{"compound": "Si dangling bond (backed by two O and one Si) with added Cl near the interface of SiO2 on Si(110)", "system": "1.4 Å into the amorphous SiO2 from interface 1", "method": "HISS", "remark": "one site in one model; shallow levels aren't counted; a lower structure may be missing", "charge state stable for all Fermi levels in the Si band gap [e]": 0.00}